ordered Mg0.5Cd0.5Te (P-4m2), (001) in-plane biaxial strain of +3% by r2SCAN -> calculated E_g (direct) 1.805 eV
Ba2MgO2I2 (I4/mmm) by r2SCAN -> calculated E_g (direct) 4.116 eV
ordered Na0.5Li0.5AuF4 (C2/m), (001) in-plane biaxial strain of +3.6% by PBE0 -> calculated E_g (direct) 5.397 eV, energy difference ΔE with respect to the unstrained lattice 6.774 meV per atom, mean in-plane stress σ_∥ (positive = tensile) 1.874 GPa
Ba2NF (R-3m), (0001) in-plane biaxial strain of +2.4% by HSE06 -> calculated E_g (direct) 1.820 eV